Simulation summary

Formula  System  Functional  Remark  Result
non-crystalline SiO2 with 4.1 surface OH groups per square nanometer  reaction O-H* + MoCl5 → O-MoCl4* + HCl at a full inhibitor layer of butanoic acid (bound by nPrCOOH + OH* → C4H7O2* + H2O; 3.4 per nm²), less one molecule per cell,, 1.45 nm² slab cell, gas phase at 10 Pa  transition-state theory on rev-vdW-DF2//r2SCAN+rVV10  not checked against measurements; an unconfirmed saddle; one patch of a glass that a learned potential made; the slab has a lower form; with estimated vibrations  Arrhenius parameter E_a for the rate constant from the adsorbed state at 400 °C 0.95 eV; log10(k/s⁻¹) from the adsorbed state at 400 °C 6.1; log10 of the reaction probability per impingement at T = 400 °C -4.4
non-crystalline Al2O3 with 7.2 surface OH groups per square nanometer  reaction [C2H5O]* + MoF6 → F* + [C2H5O]MoF5 at a full inhibitor layer of ethanol (bound by EtOH + OH* → C2H5O* + H2O; 5.4 per nm²), 1.11 nm² slab cell, gas phase at 10 Pa  transition-state theory on HSE06-D3(BJ)//r2SCAN+rVV10  not checked against measurements; a higher saddle may lie on the way; from a constrained structure, not a true saddle; one patch of a glass that a learned potential made; the slab has a lower form; with estimated vibrations  Arrhenius parameter E_a for the rate constant from the adsorbed state at 400 °C 0.36 eV; log10(k/s⁻¹) from the adsorbed state at 400 °C 10.5; log10 of the reverse rate constant in s⁻¹ at 400 °C 1.8; log10 of the reaction probability per impingement at T = 400 °C -5.1
amorphous Si3N4 with 4.3 NH2 and 4.3 NH per nm²  reaction [C4H10O3Si]H* + HfCp(NMe2)3 → [C4H10O3Si]Hf(C5H5)(NMe2)2* + HNMe2 (HfCp(NMe2)3 = (cyclopentadienyl)tris(dimethylamido)hafnium) at a full inhibitor layer of butyltrihydroxysilane (bound by Si(nBu)(OH)3 + NH2* → SiC4H11O3* + NH3; 3.4 per nm²), 1.16 nm² cell, gas at 10 Pa  transition-state theory on HSE06-D3(BJ)//r2SCAN+rVV10  not checked against measurements; an unconfirmed saddle; its edge-sharing tetrahedra may be unusually reactive; one patch of a glass that a learned potential made; the slab has a lower form; with estimated vibrations  Arrhenius parameter E_a for the rate constant from the adsorbed state at 250 °C 0.81 eV; log10(k/s⁻¹) from the adsorbed state at 250 °C 1.2; log10 of the reverse rate constant in s⁻¹ at 250 °C 9.8; log10 of the reaction probability per impingement at T = 250 °C -12.3
clean (110) facet of W  reaction [C4H10O3P]H* + Hf(NEtMe)4 → [C4H10O3P]Hf(NEtMe)3* + HNEtMe (Hf(NEtMe)4 = tetrakis(ethylmethylamido)hafnium) at a full inhibitor layer of butylphosphonic acid (bound by BuPO3H2 → PC4H10O3* + ½ H2; 5.4 per nm²), less one molecule per cell,, 1.48 nm² slab cell, gas phase at 10 Pa  transition-state theory on optB88-vdW//r2SCAN+rVV10  not checked against measurements; a higher saddle may lie on the way; an unconfirmed saddle; the reference layer relaxed to a lower form; with estimated vibrations  Arrhenius parameter E_a for the rate constant from the adsorbed state at 250 °C 0.74 eV; log10(k/s⁻¹) from the adsorbed state at 250 °C 2.3; log10 of the reaction probability per impingement at T = 250 °C -9.9
non-crystalline HfO2 with 6.7 surface OH groups per square nanometer  reaction O-H* + Hf(MeCp)2Me(OMe) → O-Hf(MeCp)2Me* + MeOH (Hf(MeCp)2Me(OMe) = methoxo(methyl)bis(methylcyclopentadienyl)hafnium) at a full inhibitor layer of acetic acid (bound by AcOH + OH* → C2H3O2* + H2O; 6.7 per nm²), less one molecule per cell,, 1.19 nm² slab cell, gas phase at 10 Pa  transition-state theory on rev-vdW-DF2//r2SCAN+rVV10  not checked against measurements; a surface atom is drawn up, over an unknown barrier; an unconfirmed saddle; one patch of a glass that a learned potential made; with estimated vibrations  Arrhenius parameter E_a for the rate constant from the adsorbed state at 250 °C 1.52 eV; log10(k/s⁻¹) from the adsorbed state at 250 °C -3.9; log10 of the reverse rate constant in s⁻¹ at 250 °C 7.7; log10 of the reaction probability per impingement at T = 250 °C -17.0
bare Ru(0001)  reaction Ru(EtCp)(dmpd) → C14H19Ru* + H* (by C-H scission; Ru(EtCp)(dmpd) = (2,4-dimethylpentadienyl)(ethylcyclopentadienyl)ruthenium) at a full inhibitor layer of acetic acid (bound by AcOH → C2H3O2* + ½ H2; 7.6 per nm²), less one molecule per cell,, 1.57 nm² cell, gas at 10 Pa  transition-state theory on optB88-vdW//r2SCAN+rVV10  not checked against measurements; with estimated vibrations  Arrhenius parameter E_a for the rate constant from the adsorbed state at 250 °C 1.58 eV; log10(k/s⁻¹) from the adsorbed state at 250 °C -1.2; log10 of the reaction probability per impingement at T = 250 °C -14.3
pristine (100) surface of TiN  reaction Mo(MeCp)(CO)2(NO) → O* + C8H7MoNO2* (Mo(MeCp)(CO)2(NO) = dicarbonyl(methylcyclopentadienyl)(nitrosyl)molybdenum) at a full inhibitor layer of acetic acid (bound by AcOH → C2H3O2* + ½ H2; 5.6 per nm²), less one molecule per cell,, 1.78 nm² slab cell, gas phase at 10 Pa  transition-state theory on r2SCAN+rVV10  not checked against measurements; its electronic state is in doubt; with estimated vibrations  Arrhenius parameter E_a for the rate constant from the adsorbed state at 250 °C 0.46 eV; log₁₀ of the Arrhenius prefactor for the surface reaction starting from the adsorbed state, in s⁻¹, at 250 °C 13.1; log10(k/s⁻¹) from the adsorbed state at 250 °C 8.7; log10 of the reverse rate constant in s⁻¹ at 250 °C -4.3
clean (111) facet of Cu  reaction C2H3O2* + H2O → AcOH + OH* at a full inhibitor layer of acetic acid (bound by AcOH → C2H3O2* + ½ H2; 6.7 per nm²), 1.48 nm² slab cell, gas phase at 10 Pa  transition-state theory on optB88-vdW//r2SCAN+rVV10  r2SCAN+rVV10 missed its lab check on layers' densities and losses; includes a rearrangement of the surface; other bonds change too  Arrhenius parameter E_a for the rate constant from the adsorbed state at 250 °C 0.37 eV; log10(k/s⁻¹) from the adsorbed state at 250 °C 9.1